Calculated properties

| formula | space group | case | method | remark | result |
|---|---|---|---|---|---|
| ordered WS0.5Se1.5 | P3m1 | +0.5% uniaxial deformation along [1-100] | SevenNet-l3i5+D3(BJ) (machine-learned potential) | - | energy difference ΔE with respect to the unstrained lattice 0.182 meV per atom; stress along the uniaxial loading direction (positive for tension) 0.632 GPa |
| zinc-blende SiGe | F-43m | +3.6% biaxial strain in the (110) plane | SCAN | - | energy difference ΔE with respect to the unstrained lattice 32.46 meV per atom; average in-plane normal stress (+ tensile, − compressive) 6.447 GPa |
| PtS2 | P-3m1 | (0001) biaxial strain, ε = +2% | rVV10 | - | energy difference ΔE with respect to the unstrained lattice 9.341 meV per atom; average in-plane normal stress (+ tensile, − compressive) 3.921 GPa |
| Ga4Te2SeS | - | sheet, -1% uniaxial strain along a shortest lattice vector | PET-OMat-S (machine-learned potential) | - | energy difference ΔE with respect to the unstrained lattice 0.691 meV per atom; uniaxial stress as force per unit width (positive for tension) -0.662 N/m |
| SnNiCu2 | Amm2 | (001) biaxial strain, ε = -2% | PET-OMat-S (machine-learned potential) | - | energy difference ΔE with respect to the unstrained lattice 5.915 meV per atom; average in-plane normal stress (+ tensile, − compressive) -3.363 GPa |
| HfSSe | P2_1/m | -0.8% uniaxial deformation along [001] | SevenNet-l3i5+D3(BJ) (machine-learned potential) | - | energy difference ΔE with respect to the unstrained lattice 0.464 meV per atom; stress along the uniaxial loading direction (positive for tension) -0.793 GPa |
| scheelite HfGeO4 | - | +2.25% strain along [110], no Poisson relaxation | SevenNet-0 (machine-learned potential) | - | energy difference ΔE with respect to the unstrained lattice 5.795 meV per atom; stress along the uniaxial loading direction (positive for tension) 7.657 GPa |
| wurtzite CdS | P63mc | +1.5% biaxial strain in the (0001) plane | DFT-PBE | - | energy difference ΔE with respect to the unstrained lattice 3.238 meV per atom; average in-plane normal stress (+ tensile, − compressive) 1.280 GPa |
| WS2 | P63/mmc | +3.6% biaxial strain in the (0001) plane, other dimensions held | GFN1-xTB (tight binding) | - | energy difference ΔE with respect to the unstrained lattice 31.45 meV per atom; average in-plane normal stress (+ tensile, − compressive) 7.656 GPa |
| ordered Sn0.5Ge0.5 | R-3m | (0001) plane strained biaxially by +3%, remaining dimensions unchanged | DFT-PBEsol | - | energy difference ΔE with respect to the unstrained lattice 18.39 meV per atom; average in-plane normal stress (+ tensile, − compressive) 3.376 GPa |
| ordered Ge0.75Sn0.25 | R3m | -3% uniaxial deformation along [11-20] | GFN1-xTB (tight binding) | - | energy difference ΔE with respect to the unstrained lattice 5.608 meV per atom; stress along the uniaxial loading direction (positive for tension) -2.218 GPa |
| GeTa4C4Sn | P3m1 | +2.25% shear, axes [11-20] and [1-100] | MACE-MPA-0 (machine-learned potential) | - | energy difference ΔE with respect to the unstrained lattice 0.472 meV per atom; shear stress 0.428 GPa |
| SiO2 | P2_12_12_1 | (100) biaxial strain, ε = +1.5% | non-SCC DFTB (tight binding) | - | energy difference ΔE with respect to the unstrained lattice 1.332 meV per atom; average in-plane normal stress (+ tensile, − compressive) 1.053 GPa |
| Sr2BiTaO6 | Amm2 | +1% biaxial strain in the (010) plane | DFT-PBEsol | - | energy difference ΔE with respect to the unstrained lattice 0.711 meV per atom; average in-plane normal stress (+ tensile, − compressive) 0.868 GPa |
| SnRuBa2O6 | P4/mmm | (001) biaxial strain, ε = +1% | MACE-MPA-0 (machine-learned potential) | - | energy difference ΔE with respect to the unstrained lattice 2.128 meV per atom; average in-plane normal stress (+ tensile, − compressive) 2.349 GPa |
| Bi4AsTe4I | C2/m | (100) biaxial strain, ε = +3% | PBE+D3(BJ) | - | energy difference ΔE with respect to the unstrained lattice 10.27 meV per atom; average in-plane normal stress (+ tensile, − compressive) 1.619 GPa |
| Mo3WNb | Fmm2 | (001) biaxial strain, ε = +1% | DFT-PBEsol | doubtful | energy difference ΔE with respect to the unstrained lattice 3.940 meV per atom |
| Cu3In2YO6 | C2/m | -1.2% uniaxial deformation along [001] | DFT-PBEsol | - | energy difference ΔE with respect to the unstrained lattice 0.681 meV per atom; stress along the uniaxial loading direction (positive for tension) -1.232 GPa |
| Pb2HfTiO6 | P4mm | -1.6% biaxial strain in the (110) plane | MACE-MPA-0 (machine-learned potential) | - | energy difference ΔE with respect to the unstrained lattice 4.481 meV per atom; average in-plane normal stress (+ tensile, − compressive) -3.373 GPa |
| 2H-Ge | - | (0001) biaxial strain, ε = +2.4% | SevenNet-l3i5 (machine-learned potential) | - | energy difference ΔE with respect to the unstrained lattice 7.987 meV per atom; average in-plane normal stress (+ tensile, − compressive) 2.137 GPa |
| Cd2OS | P3m1 | (0001) biaxial strain, ε = +1.2% | PET-OMat-S+D3(BJ) (machine-learned potential) | - | energy difference ΔE with respect to the unstrained lattice 1.708 meV per atom; average in-plane normal stress (+ tensile, − compressive) 1.067 GPa |
| GaTe | - | 2D form, biaxial in-plane strain ε = +1% | PET-MAD-S 1.6 (machine-learned potential) | - | energy difference ΔE with respect to the unstrained lattice 1.666 meV per atom; average in-plane stress (tensile positive) 0.722 N/m |
| TiSrO3 | P4mm | (001) biaxial strain, ε = +0.8% | rigid-ion Morse (force field) | doubtful | energy difference ΔE with respect to the unstrained lattice 1.215 meV per atom; average in-plane normal stress (+ tensile, − compressive) 1.981 GPa |
| TiO2-II | - | (010) biaxial strain, ε = +1.2% | DFT-PBEsol | - | energy difference ΔE with respect to the unstrained lattice 3.125 meV per atom; average in-plane normal stress (+ tensile, − compressive) 4.338 GPa |
| WSnO4 | Pnna | +1.2% biaxial strain in the (010) plane | CHGNet 0.3.0 (machine-learned potential) | - | energy difference ΔE with respect to the unstrained lattice 1.918 meV per atom; average in-plane normal stress (+ tensile, − compressive) 1.720 GPa |
| AlSc2N3 | P-3m1 | -0.8% uniaxial deformation along [0001] | DFT-PBEsol | - | energy difference ΔE with respect to the unstrained lattice 0.974 meV per atom; stress along the uniaxial loading direction (positive for tension) -3.592 GPa |
| ZnHgSSe | R3m | +2% uniaxial strain along [11-20], other dimensions held | Stillinger-Weber (force field) | - | energy difference ΔE with respect to the unstrained lattice 3.344 meV per atom; stress along the uniaxial loading direction (positive for tension) 2.216 GPa |
| ordered Mg0.5Zn0.5O | R3m | (0001) biaxial strain, ε = +3% | DFT-PBE | - | energy difference ΔE with respect to the unstrained lattice 15.98 meV per atom; average in-plane normal stress (+ tensile, − compressive) 6.853 GPa |
| wurtzite ZnO | P63mc | +1% uniaxial strain along [11-20], other dimensions held | DFT-PBE | - | energy difference ΔE with respect to the unstrained lattice 0.703 meV per atom; stress along the uniaxial loading direction (positive for tension) 1.867 GPa |
| Ag3Cu3Sn2 | Pmm2 | -1.5% biaxial strain in the (100) plane | DFT (LDA) | doubtful | energy difference ΔE with respect to the unstrained lattice 3.443 meV per atom |
| GeFe2O4 | Fd-3m | +1.5% biaxial strain in the (111) plane | PET-OMat-S (machine-learned potential) | - | energy difference ΔE with respect to the unstrained lattice 3.683 meV per atom; average in-plane normal stress (+ tensile, − compressive) 3.413 GPa |
| Zr3CN2 | Immm | +1% uniaxial deformation along [001] | CHGNet 0.3.0 (machine-learned potential) | - | energy difference ΔE with respect to the unstrained lattice 0.778 meV per atom; stress along the uniaxial loading direction (positive for tension) 1.887 GPa |